Calculated properties

Crystal; Symmetry; Case; Theory; Remark; Result
chalcopyrite AgAlSe2; -; substitutional Bi impurity at the Ag site, 1 in 8; HSE06; -; calculated gap between filled and empty levels 0.933 eV
UCoAs2; #129; -; BEEF-vdW; -; "density of states within about 0.4 eV of the Fermi level 1.380 states/eV per atom; spin polarisation near the Fermi level 55.66 %; largest spin moment on one atom 1.478 μB"
CoVO4; C2/m; Ti substituting for V, 1 in 6; PBEsol; -; substitution energy -0.66 eV
Mg2Cd4S3Se3; #156; neutral vacant Se site (next to 1 Cd and 3 Mg), 48-atom cell; r2SCAN; -; "mean outward shift of the defect site's first shell of neighbours -0.293 Å; largest shift of a host atom 0.964 Å"
Nb3Ta; #69; -; SG4; -; volume 17.6 Å³/atom
LiH2AsOF6; #74; neutral vacant F site (site 1 of 2), 44-atom cell; r2SCAN+rVV10; -; net spin moment of the cell 1 μB
KLi2LuSb2(11-20) surface; #164; 11.5 Å film; PBEsol; -; electron affinity 2.93 eV
Ga4Al2N5P; #146; substitutional C impurity at the N site (site 3 of 3), 1 in 10; MACE-MPA-0 (machine-learned potential); -; substitution energy 2.40 eV
B2 KF; -; substitutional O impurity at the F site, 1 in 16; AM05; -; "net spin moment of the cell 1 μB; largest spin moment on one atom 0.907 μB"
SrCaGa2; #38; -; PET-MAD-S 1.6 (machine-learned potential); doubtful: it relaxed to a cell whose proportions differ from the given one's by over 8%; formation energy -0.52 eV/atom
PbCd3SSe3; #25; substitutional Sn impurity at the Pb site, 1 in 4; HSE06; doubtful: it includes the strain energy of another functional's geometry; substitution energy 0.53 eV
CaY2ZrO6; #146; substitutional Ti impurity at the Y site (site 2 of 2), 1 in 8; optB88-vdW; -; "net spin moment of the cell 1 μB; largest spin moment on one atom 0.772 μB"
Ir2AuZn4; #65; substitutional Al impurity at the Zn site (11-fold site), 1 in 16; r2SCAN+SOC; -; density of states within about 0.4 eV of the Fermi level 0.278 states/eV per atom
Zr6Mo3W; #38; -; r2SCAN; -; "density 8.580 g/cm³; mean distance to the nearest neighbour 2.826 Å; lattice constant a 4.801 Å; lattice constant b 4.802 Å; lattice constant c 17.11 Å; mean distance from W to its 8 nearest neighbours 2.886 Å"
CaTiGeO5; C2/c; P substituting for O (next to 1 Ge), 1 in 20; HISS; -; "calculated widest gap near the Fermi level 2.515 eV; calculated gap between filled and empty levels 2.515 eV; net spin moment of the cell 1 μB; largest spin moment on one atom 0.403 μB"
SrCa2Mg3O6; #12; -; SCAN; doubtful: it includes the strain energy of another functional's geometry; formation energy -2.97 eV/atom
MgNiH3; #221; -; r2SCAN; -; "density 3.944 g/cm³; mean distance to the nearest neighbour 1.791 Å; mean distance from Mg to its 12 nearest neighbours 2.340 Å"
Ti6TlSnC2; #225; -; LDA; -; bulk modulus 173 GPa
BaPd2Ge; R-3m; (11-20) surface, 13.1 Å film; optB88-vdW; -; work function 2.82 eV
KHI2; I4/mcm; (100) surface, 3.9 Å film; HSE06; -; surface energy 0.09 J/m2
Co2Cu5(11-20) surface; #166; 3.7 Å film; LDA; doubtful; "density of states within about 0.2 eV of the Fermi level 0.626 states/eV per atom; spin polarisation near the Fermi level -50.79 %"
ZrCoGa2; Cmcm; (010) surface, 9.4 Å film; GAM; -; work function 3.45 eV
WTiO4; P21212; -; r2SCAN; -; "lattice constant a 4.652 Å; lattice constant b 5.001 Å; lattice constant c 5.562 Å; density 7.590 g/cm³; mean distance to the nearest neighbour 1.926 Å; shortest distance between two atoms 1.917 Å"
Hf3PdNiAuAl3; P3; neutral Hf-on-Al antisite, 27-atom cell, from the pure elements; HSE06; doubtful: it includes the strain energy of another functional's geometry; formation energy 1.72 eV